1. Pd6AuCu2Sn3 (Pmmm), -2.25% biaxial strain in the (010) plane: HSEsol+SOC DOS within ~0.4 eV of EF 0.368 states/eV per atom
2. MoNb2TaS8 (P-6m2, No. 187): GFN1-xTB (tight binding) (remark: doubtful: it relaxed to a cell whose proportions differ from the given one's by over 8%) DOS within ~0.4 eV of EF 0.664 states/eV per atom
3. Ni2Mn (P2_1/m, No. 11), +1.5% uniaxial strain along [100]: r2SCAN (remark: doubtful: the cells may be in different spin or electronic states, so their differences needn't come from the stated change) DOS within ~0.4 eV of EF 1.024 states/eV per atom, degree of spin polarisation around EF -13.87 %, highest spin moment of any atom 3.666 Bohr magnetons
4. Ag2Sb2MnTe6 (C2/m, No. 12): HSE06 DOS within ~0.4 eV of EF 0.369 states/eV per atom, degree of spin polarisation around EF 29.94 %, highest spin moment of any atom 4.551 Bohr magnetons
5. Pt9MnTa2 (P4/mmm, No. 123): BEEF-vdW DOS within ~0.4 eV of EF 0.442 states/eV per atom, degree of spin polarisation around EF -2.25 %, highest spin moment of any atom 4.160 Bohr magnetons
6. Pt3NbS3Se5 (P3m1, No. 156): MS0 DOS within ~0.4 eV of EF 0.305 states/eV per atom
7. Zn2Ni9Fe (P4/mmm, No. 123), at 2.5 GPa: MGGAC DOS within ~0.4 eV of EF 0.650 states/eV per atom, degree of spin polarisation around EF -50.17 %, highest spin moment of any atom 3.182 Bohr magnetons
8. Nb5Si3 (I4/mcm, No. 140), +3% uniaxial strain along [100]: r2SCAN+SOC DOS within ~0.4 eV of EF 0.407 states/eV per atom